Simulation summary

Task: estimate the r2SCAN+rVV10 with HSE06 band edges result for SiGe(110) grown on Rb2ZnCl4(001).
Answer: Ev(SiGe) - Ev(Rb2ZnCl4) 4.40 eV and Ec(SiGe) - Ec(Rb2ZnCl4) -0.557 eV

Task: estimate the r2SCAN+rVV10 with HSE06 band edges result for Te(10-10) grown on Ge(100).
Answer: Ev(Te) - Ev(Ge) -0.164 eV and Ec(Te) - Ec(Ge) -0.423 eV

Q: What does r2SCAN+rVV10 give for hexagonal MoS2(0001) covered by GeS(100)?
A: The ideal work of separation (W_sep) is 0.419 J/m², the shortest interatomic distance across the interface is 3.28 Å and the dipole potential step across the interface is -0.138 eV.

Q: What does r2SCAN+rVV10 with HSE06 band edges give for CsO(013) grown on hexagonal MoTe2(0001), coincidence cell 2?
A: The Ev(CsO) - Ev(MoTe2) is 0.282 eV and the Ec(CsO) - Ec(MoTe2) is 2.30 eV.

Task: estimate the r2SCAN+rVV10 result for hexagonal MoTe2(0001) covered by BaAl2O4(0001).
Answer: ideal work of separation (W_sep) 0.369 J/m², shortest interatomic distance across the interface 3.14 Å and dipole potential step across the interface 0.371 eV

Q: What does a dielectric-dependent hybrid + SOC give for SrSn0.25Ti0.75O3/CaHfO3 on SrTiO3(001)?
A: The Ev(SrSn0.25Ti0.75O3) - Ev(CaHfO3) is 0.358 eV, the theoretical band gap of SrSn0.25Ti0.75O3 is 3.81 eV and the theoretical band gap of CaHfO3 is 6.71 eV.

Q: What does r2SCAN+rVV10 give for WSe2(0001) covered by TlInS2(0001)?
A: The ideal work of separation (W_sep) is 0.207 J/m², the shortest interatomic distance across the interface is 3.55 Å and the dipole potential step across the interface is 0.0138 eV.

Task: estimate the r2SCAN result for rhombohedral Y2CuAl3 (space group R-3m, no. 166).
Answer: rigidity modulus 58 GPa and elastic modulus 142 GPa